{"formula": "amorphous InGaZnO4", "case": "In atom (bonded to 6 O; to 5 O without the defect; 2.51 Å from the defect) at interstitial H (charge -1; as a hydroxyl; nearest metals Ga at 2.4 Å, In at 2.5 Å, In at 2.7 Å, In at 2.9 Å and In at 3.1 Å)", "xc": "LAK on r2SCAN geometries", "remark": "such values missed their lab check, which had only other elements; a learned potential made the glass; metals trap two of the electrons, and in HSE06 such forms are almost never as stable as charge +1; includes a lasting rearrangement of the glass", "quadrupole coupling C_Q of ¹¹⁵In [MHz]": 255}
{"formula": "a-SiO2 slab with 4.1 surface OH per nm²", "case": "bis(ethylcyclopentadienyl)ruthenium adsorbed on a full inhibitor layer of butanoic acid (bound by nPrCOOH + OH* → C4H7O2* + H2O; 3.4 per nm²), less one molecule per cell,, cell footprint 1.45 nm²", "xc": "optB88-vdW//r2SCAN+rVV10", "remark": "not checked against measurements; one patch of a glass that a learned potential made; the slab has a lower form", "molecular adsorption energy (negative if bound) [eV]": -1.06}